Computed values

formula & symmetry & case & theory & remark & highest zone-center phonon [cm-1] \\
\hline
Cd4S3Se & Pmm2 & +1.6% biaxial strain in the (001) plane & DFT-PBE & without LO-TO splitting & 268 \\